DFT results

r2SCAN+rVV10 predicts that SiMe4 adsorbed on amorphous Al2O3 with 7.2 OH per nm² (coverage 0.90 per nm², intact) (remark: one small patch, and a learned potential made the glass; the surface is metastable, as it has a lower form) has a d$_{min}$(C_ads···H_surf), nonbonded of 2.24 Å.

r2SCAN+rVV10 predicts that CO/a-Si$_3$N$_4$ (4.3 NH$_2$ nm⁻², 4.3 NH nm⁻²) (coverage 0.86 per nm², intact) (remark: one small patch, and a learned potential made the glass; the surface is metastable, as it has a lower form; at best metastable, as a reacted form is lower in r2SCAN+rVV10) has a d$_{min}$(C_ads···H_surf), nonbonded of 2.45 Å and a largest-magnitude change in C-O bond length on adsorption (signed) of 0.003 Å.